First-principles data

- PbCaBa (space group P4/nmm, No. 129): PBE with spin-orbit coupling E$_{inv}$ (PBE, < 0 if inverted) -0.13 eV